With MS2, we obtain for SnGeCSi2 in Cm (remark: doubtful: it includes the strain energy of another functional's geometry) an energy relative to the composition-weighted average of SnGe2Si2 and SnC2Si2 in their Cm forms of 76.64 meV/atom.